Simulation summary

We ran rev-vdW-DF2 on r²SCAN+rVV10 geometries on the reaction Ge-S + HBr → Ge-Br + H-S of one molecule with one Ge-S bond in GeS₂ glass (one scissile bond of 2.21 Å selected for a low-lying transition state, with 4 S around the target Ge and 2 Ge around the leaving S, whose other bond is at 99° to it) (remark: barely checked against measurements; a learned potential made the glass; probably about 0.2 eV too low, to judge by coupled cluster on molecules; the attacked bond doesn't fully break) and found that its TS energy (relative to the isolated molecule and bare glass) is -0.09 eV and its activation energy relative to the molecule's lowest-energy state next to the bond is 0.38 eV.
We ran rev-vdW-DF2 on r²SCAN+rVV10 geometries on the reaction Zn-O + NH3 → Zn-NH2 + H-O of one molecule with one Zn-O bond in ZnSnO₃ glass (lowest identified by screening such bonds) (remark: barely checked against measurements; a learned potential made the glass; probably about 0.2 eV too low, to judge by coupled cluster on molecules; the search is unsure in glasses with a metal; the energy may include a settling of the glass; a higher saddle may lie on the way) and found that its TS energy (relative to the isolated molecule and bare glass) is 1.11 eV.